We ran rigid-ion Morse (force field) on SrCa3O4 (Pm-3m) (biaxially strained by +1% in the (001) plane) and found that its total energy per atom referenced to zero strain is 2.223 meV atom⁻¹ and its direction-averaged in-plane stress σ_ip (positive for tension) is 2.390 GPa.

When ScIn2AlN4 (R3m) (+2% biaxial strain in the (0001) plane) is calculated with PET-MAD-S 1.6+D3(BJ) (machine-learned potential), the total energy per atom referenced to zero strain is 13.22 meV atom⁻¹ and the direction-averaged in-plane stress σ_ip (positive for tension) is 9.252 GPa.

We ran PBEsol on K3Na6As2P (Immm) (biaxially strained by +1.5% in the (010) plane) and found that its total energy per atom referenced to zero strain is 1.349 meV atom⁻¹ and its direction-averaged in-plane stress σ_ip (positive for tension) is 0.587 GPa.

When trigonal lithium metaniobate (biaxially strained by +0.5% in the (0001) plane) is calculated with r2SCAN, the total energy per atom referenced to zero strain is 0.375 meV atom⁻¹ and the direction-averaged in-plane stress σ_ip (positive for tension) is 1.127 GPa.

When Mg2SO (Cmmm) (+1.8% [010]/[100] shear strain) is calculated with PET-OMAD-S+D3(BJ) (machine-learned potential), the total energy per atom referenced to zero strain is -0.113 meV atom⁻¹ and the τ is 0.020 GPa.

When Mg2Si (dimagnesium silicide) (Fm-3m) (+2.4% strain applied along the [001] axis) is calculated with r2SCAN, the total energy per atom referenced to zero strain is 4.500 meV atom⁻¹ and the uniaxial stress (+ tensile, − compressive) is 2.815 GPa.

We ran r2SCAN on In2AlP2As (P3m1) (-1.5% biaxial strain in the (0001) plane) and found that its total energy per atom referenced to zero strain is 5.533 meV atom⁻¹ and its direction-averaged in-plane stress σ_ip (positive for tension) is -2.418 GPa.

We ran PBEsol on NaAlSe2 (C2/c) (biaxially strained by +1.6% in the (001) plane) and found that its total energy per atom referenced to zero strain is 0.934 meV atom⁻¹ and its direction-averaged in-plane stress σ_ip (positive for tension) is 0.486 GPa.

When Ba2MnZn2As2O2 (I4/mmm) (+0.5% biaxial strain in the (001) plane) is calculated with PET-OMat-S (machine-learned potential), the total energy per atom referenced to zero strain is 0.435 meV atom⁻¹ and the direction-averaged in-plane stress σ_ip (positive for tension) is 0.685 GPa.

When Rb2Ga2SiGe (P-6m2) (biaxially strained by +2% in the (0001) plane) is calculated with LDA, the total energy per atom referenced to zero strain is 8.902 meV atom⁻¹ and the direction-averaged in-plane stress σ_ip (positive for tension) is 2.398 GPa.

We ran SevenNet-0 (machine-learned potential) on CoSi (cobalt monosilicide) (Pnma) (-0.5% strain applied along the [010] axis) and found that its total energy per atom referenced to zero strain is 0.083 meV atom⁻¹ and its uniaxial stress (+ tensile, − compressive) is -0.471 GPa.

We ran r2SCAN on CoSb2-type iridium dinitride (+1.5% [100] uniaxial strain, lateral dimensions fixed) and found that its total energy per atom referenced to zero strain is 4.958 meV atom⁻¹ and its uniaxial stress (+ tensile, − compressive) is 11.32 GPa.

We ran PET-MAD-S 1.6 (machine-learned potential) on Ga2AlN3 (P3m1) (-1.5% strain applied along the [0001] axis) and found that its total energy per atom referenced to zero strain is 3.204 meV atom⁻¹ and its uniaxial stress (+ tensile, − compressive) is -6.113 GPa.

We ran PBEsol on AgAlSe2 (silver aluminium diselenide) (P3m1) (+1.5% strain applied along the [1-100] axis) and found that its total energy per atom referenced to zero strain is 1.093 meV atom⁻¹ and its uniaxial stress (+ tensile, − compressive) is 1.127 GPa.

We ran r2SCAN on CuAu-ordered CuInS2 (P-4m2) (-0.5% biaxial strain in the (001) plane) and found that its total energy per atom referenced to zero strain is 0.262 meV atom⁻¹ and its direction-averaged in-plane stress σ_ip (positive for tension) is -0.401 GPa.

We ran PET-MAD-S 1.6 (machine-learned potential) on Sc2InAlN4 (C2/m) (-2.4% strain applied along the [100] axis) and found that its total energy per atom referenced to zero strain is 7.853 meV atom⁻¹ and its uniaxial stress (+ tensile, − compressive) is -9.601 GPa.